CaPt6B2 (P6/mmm, no. 191) by PET-OMAD-S (machine-learned potential) → mean atomic volume 16 Å³/atom